{"compound": "AlN with an amorphous structure", "system": "one Kr atom, lowest-energy interstitial site of one cell, centre 2.5 Å from the nearest pristine host atom, shortest contact with the host Kr···Al 2.61 Å", "method": "PBE0-D3(BJ) on r2SCAN+rVV10 geometries", "remark": "not checked against measurements; a learned potential made the glass", "solution energy (relative to the free gas, negative if bound) [eV]": 2.15}
{"compound": "amorphous SiBCN with 8 at.% H (Si28B24N54C8H10 model)", "system": "one CH4 molecule, lowest-energy interstitial site of one cell, centre 3.06 Å from the nearest pristine host atom, shortest contact with the host H···B 2.61 Å", "method": "rev-vdW-DF2 on r2SCAN+rVV10 geometries", "remark": "not checked against measurements; the glass is a bond-switching model; bonds of the glass change; for the intact gas, which may also react with the glass; counted from a lower form of the glass", "solution energy (relative to the free gas, negative if bound) [eV]": -0.31}
{"compound": "rhodium aluminide", "space_group": "Pm-3m", "system": "one H atom captured by the Rh monovacancy, H adjacent to 1 Rh and 4 Al, including the cost of creating the Rh vacancy, relative to gas-phase H2 and pure rhodium", "method": "r²SCAN", "remark": "not checked against measurements", "solution energy E_sol excluding zero-point energy [eV]": 2.51, "ZPE-corrected solution energy [eV]": 2.57}
{"compound": "p-OSG (SiCOH) with 2 CH3 per 3 Si (cell composition Si27C18O45H54)", "system": "one NH3 molecule, lowest-energy interstitial site of one cell, centre 2.77 Å from the nearest pristine host atom, shortest contact with the host H···O 2.31 Å", "method": "r2SCAN+rVV10", "remark": "not checked against measurements; the glass is a bond-switching model", "solution energy (relative to the free gas, negative if bound) [eV]": -0.44, "zero-point correction to the dissolution energy [eV]": 0.06}